Computed values

Task: estimate the r2SCAN on HSE06 geometries result for a substitutional cobalt impurity at the lanthanum site in hexagonal lanthanum sesquioxide (space group P-3m1, No. 164) (charge +2, spin 3, about Cs symmetry, nucleus: Co with 4 O at 1.79 to 1.84 Å, part of the defect and with the most spin) (remark: transition-metal guests' couplings missed their lab check; a lower, rearranged state exists; the orbital term is left out, and may be large; in a test radical the isotropic part was over 25% off the all-electron value).
Answer: isotropic hyperfine coupling constant of ⁵⁹Co -94.8 MHz and b(⁵⁹Co) (defined by A∥ = a + 2b) -2.08 MHz